Simulation summary

r2SCAN+rVV10 on rescaled rev-vdW-DF2 geometries run on layer of atomic H on the Rh(100) surface, 10.4 H atoms/nm² (remark: the same calculation in rev-vdW-DF2 missed its lab check on pure metals) finished: mean adsorption energy per adsorbed H atom w.r.t. ½ H2 in the gas phase, negative if exothermic = -0.62 eV
r2SCAN+rVV10 run on (0001) face of low quartz (α-SiO2), terminated by geminal silanols at 9.7 per nm², surface O atom (bonded to H and Si, and to Ga of the adsorbate; donating an H bond to O; 0.1 Å below the adsorbate-free surface's top heavy atom) beside intact adsorbed GaCl3, coverage 0.70 per nm² finished: O–H bond length = 1.02 angstrom, O–Si bond length = 1.66 angstrom, surface–adsorbate O–Ga bond length = 1.99 angstrom, H···O distance of the donated hydrogen bond = 1.56 angstrom
r2SCAN+rVV10 with HSE06 band edges run on monoclinic diarsenic tritelluride, cadmium-on-arsenic substitution (CdAs), on the 4i site with 6 Te neighbours at a mean 2.87 Å, in the growth that favours it most, with chemical potentials relative to the elements of -1.03 eV for Cd and -0.02 eV for As (remark: not checked against measurements) finished: ΔEf(q = +1) with the Fermi energy at the VBM = 0.95 eV, ΔEf(q = -1) with the Fermi energy at the VBM = 0.89 eV, formation energy with the Fermi level at midgap = 0.51 eV
r2SCAN+rVV10 run on adsorbed Co monomer on a pseudomorphic W double layer on Ta(110) (remark: this method missed its lab check on metal adatoms; the added element's arrangement is assumed) finished: adsorption energy relative to the free atom (negative = bound) = -4.467 eV
r2SCAN run on single interstitial Sn atom in a-InGaZnO4, charge +4, mean over cells (remark: not checked against measurements; a learned potential made the glass; a lower path may be missing) finished: Em for migration 10 Å away from the lowest-energy site = 3.24 eV
PBEsol ΔSCF on r2SCAN geometries run on argutite (germanium(IV) oxide), antimony-fluorine pair (SbGe–FO), charge 0, atom: F with 2 Ge at 1.88 to 1.95 Å, 1 Sb at 2.35 Å and 3 O at 2.37 to 2.43 Å, part of the defect (remark: such values missed their lab check, which had only other elements) finished: F 1s XPS chemical shift vs. F on the O site (q = +1) = -1.04 eV
HSE06 run on Si3N4 on the polar faces of GaN, N atom (bonded to 3 Si at 1.68 to 1.81 Å; 2.8 Å from the defect's centre; 5.1 Å into the amorphous Si3N4 from the interface at the Ga face (0001) of GaN) at an N dangling bond (backed by two Si) (charge -1; 3.2 Å into the amorphous Si3N4 from the interface at the Ga face (0001) of GaN) in a stack (remark: one small model of the interface; the defect has rebonded away from its first site) finished: ground-state IAO charge of N = -1.10 e
r2SCAN+rVV10 run on AlN(10-10), with one NH2 on each top Al and one H on each top N, Cl atom (in Cl3Si; bonded to Si; Cl-Si 2.21 Å) of the adsorbed product of the step N-H* + SiCl4 → N-SiCl3* + HCl, coverage 1.08 per nm² (remark: the product may have lower forms) finished: height above the topmost non-hydrogen atom of the adsorbate-free surface = 2.4 angstrom
r2SCAN+rVV10 run on perovskite CaTiO3 with 1 K for Ca and 1 Nb for Ti in 8 formula units, one quasi-random cell, stress-free, space group P1, pseudocubic axes a ≤ b ≤ c (remark: not checked against measurements; the perovskite cell's tilts and polarity may come from its cation order; the cell is polar, so this may be a frozen ferroelectric's response; includes local shifts around the defects) finished: ionic polarisation using formal charges = 12.9 μC/cm²
B3LYP-D4/C-PCM run on second transition state for cleavage of the Si-N bond in the silicon nitride cluster model Si(NH2)2(OH)-NHSiH3 by aqueous HF2⁻, 4 further explicit waters, etchant at 1 mol/L, associative path; at this point: H transfer finished: interatomic distance r(Si-N) for the bond to the departing group = 1.819 angstrom, modulus of the imaginary frequency ωi = 311 cm-1
r2SCAN+rVV10 run on organosilicate glass (SiCOH) with one methyl group to three Si (modelled as Si30C10O55H30), reaction Si-O + CH3OH → Si-OCH3 + H-O of one molecule with one Si-O bond, at one 1.62 Å bond picked as typical, with the attacked Si bonded to 4 O, and the leaving O to 2 Si at an angle of 136° to the bond, at the transition state (remark: the glass is a bond-switching model; the highest of 2 saddles) finished: q_Bader(attacked Si) = 3.26 e, Bader charge of the leaving oxygen = -1.54 e, Bader effective charge of the O atom originating from the molecule = -1.34 e, net atomic charge of the transferred H from Bader analysis = 0.65 e
PBEsol on HSE06 geometries run on alpha-gallium mononitride, silicon-manganese pair (SiGa–MnGa), charge +1, spin 2, about Cs symmetry, nucleus: Ga with 4 N at 1.94 to 1.95 Å, 3.2 Å from the atom with the most spin, mean of 2 alike (remark: the sign means little, as η is near 1) finished: CQ(⁶⁹Ga) = 4.20 MHz
r2SCAN run on Sb-site-doped AlSb (F-43m) with 2.7×10²⁰ Si atoms per cm³ (1.56% of that sublattice), periodic array of neutral dopants, at the undoped r2SCAN+rVV10 lattice, no spin-orbit coupling (remark: the same calculation in HSE06 missed its lab check) finished: calculated Δ(EC − EV) on doping for the host-like band edges = -0.019 eV
ωB97X-D3(BJ) run on activated complex in the gas-phase protolytic reaction between Al(CH3)2I and HI that yields Al(CH3)I2 and CH4, singlet path finished: Al-C distance (breaking bond) = 2.02 angstrom, Al–C Mayer BO (bond being broken) = 0.88, H-I distance (breaking bond) = 1.75 angstrom, H–I Mayer BO (bond being broken) = 0.65, incipient Al–I bond distance = 2.79 angstrom, forming-bond Al-I Mayer BO = 0.47
BEEF-vdW on rescaled rev-vdW-DF2 geometries run on inward migration of atomic hydrogen at the (111) surface of palladium, the most weakly bound atom of an adsorbed layer of 10.1 H atoms/nm² (6 per cell), with the others left on the surface, from its most stable site up to 2.15 Å deep to that 2.15 to 4.3 Å deep (remark: not checked against measurements) finished: overall barrier height excluding zero-point energy = 0.18 eV
RPBE on r2SCAN geometries run on cubic AlIr (space group Pm-3m, no. 221), osmium-on-iridium substitution (OsIr) (remark: not checked against measurements) finished: Os impurity formation energy, referenced to bulk Os and bulk Ir = 0.43 eV
LC-ωPBE-D3(BJ)/SMD//B3LYP-D4 with no outer waters run on aqueous conversion of [La(C2HO4)(H2O)7]²⁺ (capped square antiprismatic, singlet, ligand bound by 2 carboxyl O, protonated at carboxyl O) to [La(C2HO4)(H2O)8]²⁺ (capped square antiprismatic, singlet, ligand bound by 1 carboxyl O, protonated at carboxyl O), balanced by liquid water; ligand, in any protonation state: oxalate (remark: not checked against measurements) finished: ΔG⦵ at 25 °C = 12.9 kJ mol⁻¹
r2SCAN run on ordered Hf0.5Zr0.5O2 (space group Pc, no. 7), tantalum-on-hafnium substitution (TaHf), net spin 2 μB at charge -1 and 1 μB at charge -2 (remark: one charge is never the lowest (negative U); such energies were too low in their lab check) finished: vertical photoionisation energy for electron release from charge state -2 = 1.56 eV
r2SCAN run on AlSb (space group F-43m), Hf on Al's site, charge +1 finished: d_Hf–Sb (4 nearest Sb) = 2.79 angstrom, spring constant along the Hf–Sb axis for each of the 4 nearest Sb atoms = 7.1 eV/Å²
RPBE//r2SCAN+rVV10 run on hydroxylated α-phase Al2O3(0001) at 15.3 bridging OH per nm², reaction O-H* + AlHMe2 → O-AlMe2* + H2 (first ligand exchange), 1.37 nm² cell (remark: not checked against measurements; other bonds change too) finished: energy of reaction ΔEr (reactants and products both separated) = -1.15 eV, reaction energy from isolated reactants to adsorbed products (before desorption) = -1.09 eV, E_des of the gas-phase product = -0.05 eV
PBE0-D3(BJ)//ωB97X-D3(BJ) run on gas-phase reaction WF6 + Si(OH)3(Si(OH)3) → W(Si(OH)3)F5 + SiF(OH)3, second reactant: a molecular model of an oxygen vacancy, which is an Si-Si bond; surface modeled: silica (remark: not checked against measurements) finished: molar reaction enthalpy ΔrH at T = 298 K = -17.6 kJ mol⁻¹
RPBE//rev-vdW-DF2 run on the reaction cyclo[C(CH3)N(CH3)SiN(CH3)]* → SiN(C(CH3)(NCH3))(CH3)* on Co(0001) finished: intrinsic activation energy of the surface step, from the adsorbed reactant = 0.38 eV
B3LYP-D4/C-PCM with no outer waters run on [Ru(CH2N5)(OH)(H2O)4](aq), octahedral, singlet, ligand bound by 1 ring N; ligand, in any protonation state: 5-aminotetrazolate finished: bond distance from Ru to the endocyclic N atom of the ligand = 1.983 angstrom, Ru–O distance to the hydroxido ligand = 2.065 angstrom, shortest Ru–OH2 bond length = 2.156 angstrom, length of the longest ruthenium–water bond = 2.212 angstrom
r2SCAN run on cubic molybdenum (Mo) (space group Im-3m, no. 229), cleavage fracture on a (100) plane decorated with Y_Mo substitutional defects, 2.52 Y per nm² or 1 per 4 primitive cells of the plane, neutral cell, cut between atomic planes 1.58 Å apart, with Y on the relaxed surface after cleaving (remark: r2SCAN probably overstates the clean faces' magnetism) finished: Bader charge on Y = 1.39 e, nearest Y–Mo separation = 3.063 angstrom, height h_Y above the highest host surface atom = 0.75 angstrom